Calculated properties

r²SCAN+SOC predicts that NbGaPd₂ [F222] (remark: doubtful: the cell and its end members may not have kept one structure) has an energy of mixing ΔE_mix (reference states: NbPd₃ and NbGa₃, both in space group I4/mmm) of 36.59 meV/atom.